According to PET-OMAD-S (machine-learned potential), CsSe2Y [R-3m] has a ΔHf of -1.76 eV/atom.